Formula & Space group & System & Functional & ΔE vs. the undeformed cell [meV/atom] & Mean in-plane normal stress in the tension-positive convention [GPa] \\
\hline
SrCaY2Au4Zn4 & C2/m, No. 12 & -2.4% (001) biaxial strain & HSE & 7.644 & -2.179 \\